SnInI3 (11-20) in R-3, No. 148, 8.0 Å thin film by HSE06 -> theoretical lowest direct bandgap 2.528 eV
Heusler ZrAu2In in Fm-3m, Pt substituting for Au, 1 in 16 by r2SCAN+D3(BJ)-ATM -> density of states N(E) averaged over approximately EF ± 0.4 eV 0.295 states/eV per atom
Au4MgBa2Ge3 in C222, No. 21, In-on-Ge substitution (5-fold site), site fraction 1/9 by PET-OMat-S (machine-learned potential) -> substitutional energy -0.13 eV
silver metaborate (AgBO2) in I-42d, No. 122 by r²SCAN -> length of lattice vector a 4.671 angstrom, c-axis length 6.761 angstrom, density ρ 6.785 g/cm3, mean NN distance 1.725 angstrom, minimum distance between any two atoms 1.500 angstrom
Ga4ZnGeN6 in Cm, No. 8, B-on-Ga substitution (site 1 of 2), site fraction 1/12 by PBEsol (remark: doubtful: the cell isn't fully relaxed) -> substitutional energy 0.54 eV
AlMoNbC in P6_3mc, No. 186, neutral Al on the Nb site, calculated in a cell of 32 atoms by r2SCAN+SOC -> density of states N(E) averaged over approximately EF ± 0.4 eV 0.410 states/eV per atom
CuNi3Co2 in P-3m1, No. 164 by r2SCAN+rVV10 -> density of states N(E) averaged over approximately EF ± 0.4 eV 0.950 states/eV per atom, spin polarisation of the electronic states near the Fermi level -69.10 %, highest spin moment of any atom 1.989 μ_B
Nb4TaGe3 in I4/mcm, No. 140 by PET-OMAD-S (machine-learned potential) -> formation energy from the elements -0.53 eV/atom